* bare Pt(111) surface relative to amorphous HfO₂ with 6.7 OH nm⁻², initial uptake of tetrakis(dimethylamido)hafnium after the inhibitor acetylacetone (enol) (100 Pa; a full layer wherever it stays), precursor at 10 Pa: transition-state theory on optB88-vdW//r2SCAN+rVV10 (no better than guessing on published processes) (remark: r2SCAN+rVV10 missed its lab check on sticking probabilities; first steps on ideal surfaces, not a film's selectivity; one patch of a glass that a learned potential made; the limits are for a further step that takes 1 s or no time; this approach missed its lab check on selectivity; uptake on HfO2 may be too low) lower limit of the common logarithm of the Pt(111)-to-HfO₂ uptake-rate ratio at 150 °C 12.4, lower limit of the common logarithm of the Pt(111)-to-HfO₂ uptake-rate ratio at 250 °C 10.9, lower limit of the common logarithm of the Pt(111)-to-HfO₂ uptake-rate ratio at 350 °C 9.2, upper limit of the common logarithm of the uptake rate on Pt(111) divided by that on HfO₂, 150 °C 18.5, upper limit of the common logarithm of the uptake rate on Pt(111) divided by that on HfO₂, 250 °C 18.5, upper limit of the common logarithm of the uptake rate on Pt(111) divided by that on HfO₂, 350 °C 16.4
* tetragonal TiAl (titanium aluminide) (P4/mmm, No. 123), migration of the B interstitial: r2SCAN+rVV10 on rescaled r2SCAN geometries (remark: not checked against measurements; run without spin, though r2SCAN would give the crystal moments) migration barrier for 3D diffusion without ZPE correction 2.25 eV, ZPE-corrected 3D migration barrier (ZPE from r2SCAN) 2.21 eV
* aqueous ligand substitution [MoO₂(OH)₂(H₂O)] + C₆H₅NO₂ → [MoO₂(C₆H₄NO₂)(OH)(H₂O)] + H₂O, ligand, in any protonation state: picolinate: r2SCAN-D4/SMD//B3LYP-D4 with no outer waters (remark: not checked against measurements, and ωB97M-V/SMD's mean absolute error on binding constants is 8.1 log units) log K at 25 °C 4.5
* wz-AlN with a cation-site Ga concentration of 83.3%, stress-free, one quasi-random Ga40Al8N48 cell, uniform polarization reversal through the layered hexagonal structure: r2SCAN+rVV10 (remark: this method missed its lab check; real films switch at far lower fields) homogeneous-switching coercive field from the path's steepest slope, forward 42.5 MV/cm, ideal coercive field from the steepest point of the switching energy profile, backward 42.4 MV/cm
* Si(110), with one F on each top Si atom, etch step (*Si)(*SiF)2SiF + MeOH(g) → (*Si)(*SiF)2Si(OCH3) + HF(g) (MeOH replacing F), 1.25 nm² cell: r2SCAN+rVV10 (remark: not checked against measurements) reactant adsorption energy (negative if bound) -0.57 eV, reaction energy from separated reactants to separated products 0.12 eV, energy of the adsorbed products relative to the separated reactants 0.10 eV, desorption energy of the gas-phase product 0.02 eV
* Hf₀.₅Zr₀.₅O₂ (polar orthorhombic, Pca2_1) co-doped with Y on 6.25% and Sc on 6.25% of cation sites, with charge-compensating vacancies on 3.12% of the O sublattice, stress-free, one quasi-random Hf14Zr14Y2Sc2O62 cell, uniform polarization reversal through the tetragonal structure: r²SCAN (remark: not checked against measurements; the polar phase is strongly distorted; probably an upper bound) ferroelectric switching barrier 24.6 meV per formula unit
* the reaction CH3N(CH3)CH2CH2NCH3* → CH3N(CH3)CH2CH2NCH2* + H* on Si-terminated CoSi2(111): optB88-vdW//rev-vdW-DF2 (remark: the same calculation in rev-vdW-DF2 missed its lab check) ETS − EIS, with the adsorbed reactant as initial state 1.32 eV
* InGaZnO₄ with an amorphous structure, O atom (bonded to 2 In and 2 Zn; to 2 In and 1 Zn without the defect; 3.00 Å from the defect) at interstitial H (charge -1; as H on metal; nearest metals In at 1.9 Å, Zn at 2.1 Å, Ga at 2.1 Å, Zn at 2.3 Å and In at 3.1 Å): LAK on r2SCAN geometries (remark: such values missed their lab check; a learned potential made the glass; usually not the lowest form at this charge) ¹⁷O C_Q 2.48 MHz
* hexagonal La2O3 (P-3m1), Ti on La's site, charge +1, atom: O with 5 La at 2.43 to 2.81 Å, 3.5 Å from the defect: PBEsol ΔSCF on r2SCAN geometries (remark: such values missed their lab check) O 1s core-level shift relative to the same site in the perfect crystal -0.16 eV, O 1s XPS chemical shift vs. the mean of all oxygen sites in the defect-free crystal -0.42 eV
* an isolated pair of neutral K and Cr atoms, lowest electronic state found, relative to the separate atoms: scalar-relativistic ωB97M-V (remark: not checked against measurements) interaction potential at an internuclear distance of 1.1 Å 50.96 eV, interaction potential at an internuclear distance of 1.2 Å 34.54 eV, interaction potential at an internuclear distance of 1.3 Å 23.59 eV, interaction potential at an internuclear distance of 1.4 Å 16.22 eV, interaction potential at an internuclear distance of 1.5 Å 11.10 eV, interaction potential at an internuclear distance of 1.6 Å 7.590 eV
* methylated amorphous SiO₂ as a model for SiOCH, with 2.8 Si–CH₃ nm⁻² and 1.4 OH nm⁻², reaction O-H* + acetone → O-(acetone·H)*, 1.45 nm² cell, gas at 10 Pa: transition-state theory on HSE06-D3(BJ)//r2SCAN+rVV10 (remark: r2SCAN+rVV10 missed its lab check on sticking probabilities; one patch of a glass that a learned potential made; the slab may have a lower form) Arrhenius activation energy of the reaction from the adsorbed state at 250 °C 1.90 eV, log10 of the rate constant from the adsorbed state in s⁻¹ at 250 °C -6.3, log10 kr (reverse reaction, kr in s⁻¹) at 250 °C -0.4, log10 of forward reaction events per site per second at 250 °C, disregarding the reverse reaction -11.4
* gas-phase dissociation RuMeF3⁻ → RuF3⁻ + CH3: ωB97M-V//ωB97X-D3(BJ) (remark: not checked against measurements) energy of dissociation at 0 K 2.21 eV
* isolated Mg⁰–Se⁰ atom pair, lowest electronic state found, head-on collision, by centre-of-mass energy: scalar-relativistic MP2 (remark: not checked against measurements) distance of closest approach at 1 eV 1.760 Å, distance of closest approach at 3 eV 1.664 Å, distance of closest approach at 10 eV 1.468 Å, distance of closest approach at 30 eV 1.207 Å, distance of closest approach at 100 eV 0.909 Å, distance of closest approach at 300 eV 0.689 Å
* Al-doped anatase TiO₂ with 1 Al on the Ti sublattice and 1 Li at interstitial sites per 16 f.u., lowest arrangement found, stress-free, space group C2: HSE06 on r2SCAN+rVV10 geometries (remark: not checked against measurements) theoretical E_gap 3.68 eV
* pseudomorphic Fe on bare TiC(100): rev-vdW-DF2 (remark: the same calculation in r2SCAN+rVV10 missed its lab check on wetting) incremental formation energy per atom of layer 1 vs. unstrained bulk metal (negative values indicate wetting) 1.10 eV, energy per atom to add ML 2, referenced to strain-free bulk metal -0.51 eV, energy per atom to add ML 3, referenced to strain-free bulk metal 0.24 eV, change in surface free energy from the first ML at 0 K, with the metal chemical potential set to the bulk metal 1.89 J/m², average energy per atom to desorb the whole first monolayer as free atoms 3.93 eV
* the reaction cyclo[CH2CH2CH2CH2CH]* → cyclo[CH2CH2CH2CHCH]* + H* on Si-terminated Mo3Si(110): rev-vdW-DF2 (remark: not checked against measurements) energy of reaction with all species adsorbed separately 0.67 eV
* bare W(110) versus amorphous Si3N4 with 4.3 NH2 and 4.3 NH per nm², initial uptake of Mo(CO)6 after the inhibitor trimethoxy(propyl)silane (100 Pa; a full layer wherever it stays), precursor at 10 Pa: transition-state theory on rev-vdW-DF2//r2SCAN+rVV10 (no better than guessing on published processes) (remark: this method missed its lab check on sticking probabilities; first steps on ideal surfaces, not a film's selectivity; one patch of a glass that a learned potential made; the limits are for a further step that takes 1 s or no time; the slab has a lower form; this approach missed its lab check on selectivity) lower limit of the common logarithm of the W(110)-to-Si₃N₄ uptake-rate ratio at 150 °C 8.5, upper limit of the common logarithm of the uptake rate on W(110) divided by that on Si₃N₄, 150 °C 13.2
* monocation [Al(C₇H₃NO₄)(H₂O)₃]⁺ in water solution, octahedral, singlet, ligand bound by 2 carboxyl O and 1 ring N; ligand, in any protonation state: dipicolinate: ωB97M-V/SMD//B3LYP-D4 with 12 explicit outer waters total IAO charge on the outer water molecules 0.42 e
* amorphous indium-gallium oxide (3:1 In:Ga), In atom (bonded to 5 O; to 6 O without the defect; 3.88 Å from the defect) at an O vacancy holding two H (charge 0; as two H on metals; the missing O was bonded to 1 In and 2 Ga; nearest metals Ga at 1.8 Å, In at 2.2 Å, Ga at 2.5 Å, Ga at 2.9 Å and Ga at 3.5 Å): LAK on r2SCAN geometries (remark: such values missed their lab check, which had only other elements; a learned potential made the glass) ¹¹⁵In quadrupolar coupling constant C_Q 197 MHz
* the reaction Ta((CH3)3CN)(NH3)* → Ta((CH3)3CN)(NH2)* + H* on N-terminated ε-TaN(10-11): r2SCAN+rVV10//rev-vdW-DF2 (remark: the same calculation in rev-vdW-DF2 missed its lab check) ETS − EIS, with the adsorbed reactant as initial state 0.64 eV
* gas-phase dissociation Ir(acac)⁻ → Ir⁻ + acac, acac: acetylacetonato: ωB97M-V//ωB97X-D3(BJ) (remark: not checked against measurements; a ground state's spin is unsure) energy of dissociation at 0 K 2.42 eV
* the aqueous cleavage of the Si-O bond of Si(OH)3-OSi(OH)3 (a cluster model of SiO2) by acid hydrolysis with H3O⁺, 1 further explicit water, etchant at 1 mol/L, associative path: r2SCAN-D4/SMD//B3LYP-D4 (remark: this method missed its lab check; in ωB97M-V/SMD it lies below a neighboring minimum, so is no barrier from that side; with so few waters the separated reactants lie too high, so the etchant seems too reactive) Gibbs free energy difference ΔG at 25 °C of transition state 1 (Si-O formation accompanied by H transfer) with respect to the sum of the isolated reactants 71.5 kJ/mol
* cubic Ge (germanium) (Fd3̄m, No. 227), Ge-site Pt at a perfect (undissociated) screw dislocation, Burgers vector 1/2⟨110⟩, line along ⟨110⟩, core structure: glide set, reconstructed with a double period, one defect per 16.1 Å of line: r²SCAN (remark: this method missed its lab check in Si) defect–dislocation binding energy at EF = EV + 0.05 eV, positive for attraction 1.24 eV, defect–dislocation binding energy at EF = EV + 0.15 eV, positive for attraction 1.24 eV
* AlN(10-10), with one OH on each top Al and one H on each top N, after adsorbing 1.1 HCl per nm², reaction HCl(g) → HCl(surface, split or whole), 0.93 nm² cell: r2SCAN+rVV10 (remark: not checked against measurements; the starting surface has a lower form) integral reaction energy at this coverage, averaged from zero coverage -0.82 eV
* 3C-silicon carbide, W atom occupying a Si lattice site (W_Si), charge +2, no free-carrier scattering: PBEsol (partly with r2SCAN force constants) + T-matrix and Boltzmann transport (remark: the same calculation in r2SCAN missed its lab check on dopants that give free carriers; the defect's scattering is probably a little low; from a small supercell, whose images affect the defect strongly) lattice thermal conductivity at 300 K for a defect concentration of 1 × 10¹⁷ cm⁻³ 475 W/m-K, κph (T = 300 K, n_def = 1 × 10¹⁸ cm⁻³) 435 W/m-K, κ_lat(300 K) at a defect concentration of 1×10¹⁹ cm⁻³ 323 W/m-K, lattice thermal conductivity (LTC) with 1 × 10^20 defects/cm^3 at T = 300 K 143 W/m-K
* transition state of the gas-phase ligand exchange Pt(acac)2 + BH3 → PtH(acac) + BH2OC(CH3)(CHC(CH3)(O)), singlet path; acac: acetylacetonate: ωB97X-D3(BJ) length of the forming B–O bond 1.62 Å, Mayer bond order of the developing boron–oxygen bond 0.57
* formation of the PtF⁺/F⁻ ion pair in electron collisions with free PtF₂ molecules: ωB97M-V//ωB97X-D3(BJ) (remark: not checked against measurements; a ground state's spin is unsure) 0 K thermochemical threshold energy 10.90 eV
* bare Ru(0001), reaction [C6H6N]* + Ru(cymene)(chd) → [C6H6N]Ru(cymene)* + chd (Ru(cymene)(chd) = (1,3-cyclohexadiene)(p-cymene)ruthenium) at a full inhibitor layer of aniline (bound by aniline → C6H6N* + ½ H2; 1.9 per nm²), less one molecule per cell,, 1.57 nm² cell: r2SCAN+rVV10 (remark: not checked against measurements; crowded by its periodic images; from a constrained structure, not a true saddle) ΔE‡ (from the adsorbed state) 1.95 eV
* amorphous oxide with a metal composition of In:Ga:Zn = 2:1:2, O atom (bonded to 3 In and 1 Zn at 1.93 to 2.34 Å), defect-free, quenched sample 4: LAK on r2SCAN geometries (remark: such values missed their lab check; a learned potential made the glass) ¹⁷O C_Q -1.32 MHz
* Si₃N₄ on polar-face Al₀.₂₅Ga₀.₇₅N, Si atom (bonded to 4 N at 1.66 to 1.78 Å; 2.2 Å from the defect's centre; 2.7 Å into the amorphous Si3N4 from the interface at the N face (000-1) of Al0.25Ga0.75N) at an N vacancy (charge +3; 2.3 Å into the amorphous Si3N4 from the interface at the N face (000-1) of Al0.25Ga0.75N) in a stack: r2SCAN ΔSCF on HSE06 geometries (remark: atoms' shifts narrowly missed their lab check; one small model of the interface; includes a wider rearrangement of the stack; the frozen core made Si's shifts 12% too large in test molecules) Si 2p chemical shift relative to the same atom in the absence of the defect 0.68 eV
* CNH* dissociation into NH* and C* on the Hf/N-terminated HfN(100) surface: RPBE//rev-vdW-DF2 (remark: the program warned about an electronic state; the barrier may be too low, as DFT didn't follow the whole path) ETS − EIS, with the adsorbed reactant as initial state 1.42 eV
* dissociative electron attachment to gas-phase GeHBr yielding GeH⁻ + Br: PBE0-D3(BJ)//ωB97X-D3(BJ) (remark: not checked against measurements) 0 K thermochemical threshold energy 2.28 eV